1. GeO₈Pt₂Sn (space group Immm, no. 71): BEEF-vdW (remark: doubtful: the cell and its end members may not have kept one structure) mixing energy relative to SnPtO₄ and GePtO₄ in the Cmmm structure 12.98 meV per atom